Calculated properties

hybrid DFT (HSE06) predicts that substitutional As complexed with substitutional Zn (AsSi–ZnSi) in Si-I (charge 0, spin 1/2, about Cs symmetry, nucleus: Si with 4 Si at 2.35 to 2.36 Å, 3.81 Å from the atom with the most spin, mean of 2 alike, the higher in isotropic coupling's size of 2 such) has a spin density integrated over the atom's Voronoi cell of 0.018 electrons, a s-orbital spin population in the atom's PAW sphere of 0.001 electrons and an integrated p spin density inside the atomic PAW sphere of 0.008 electrons.